formula & symmetry & functional & calculated band gap [eV] \\
\hline
MgZnSe2 & I-42d & GW (G₀W₀@r2SCAN) & 3.51 \\